{"formula": "gas-phase reaction ZnMe(OEt) → ZnHMe + MeCHO", "xc": "transition-state theory on ωB97M(2)//PBE0-D3(BJ)", "remark": "not checked against measurements", "log10 of the high-pressure-limit rate constant in s⁻¹ at 300 °C": -0.1, "log10 of the high-pressure-limit rate constant in s⁻¹ at 400 °C": 2.0}